Calculated properties

Task: estimate the PBEsol result for Pb5S2Te3 (#166).
Answer: atomic volume 30.1 Å³/atom